| Formula | System | Theory | d_avg of the Sb–host bonds with Sb in atomic layer 6 [Å] | Mean length of the Sb atom's bonds to the host (in the ninth atomic layer) [Å] | Mean length of the Sb atom's bonds to the host (in the top atomic layer, without that site's Cl) [Å] |
|---|---|---|---|---|---|
| (2×1) phase of Cl-covered Ge(001) | neutral Sb atom on Ge's site, 1.28 nm² surface cell | r2SCAN+rVV10 | 2.63 | 2.62 | 2.68 |